With rev-vdW-DF2, we obtain for surface decomposition of SiCl3CH3* to SiCl2CH3* + Cl* on the Si termination of NiSi2(111) a Si–Cl distance in the transition state, breaking bond of 2.25 Å, an imaginary frequency of the transition state (magnitude, rigid slab) of 54 cm^-1, a q_Bader(ads) at the TS of -0.50 e and a ΔZPE‡ (forward) of -0.02 eV.
Calculations on surface decomposition of SiClF2* to SiF2* + Cl* on the Si termination of NbSi2(10-12) with rev-vdW-DF2 yield a Si–Cl distance in the transition state, breaking bond of 2.45 Å, an imaginary frequency of the transition state (magnitude, rigid slab) of 57 cm^-1, a q_Bader(ads) at the TS of -0.64 e and a ΔZPE‡ (forward) of -0.01 eV.